Simulation summary

crystal	symmetry	theory	mean distance from Tl to its 9 nearest neighbours [Å]
CsTlPb2Br6	Pmn21	DFT-PBE	3.728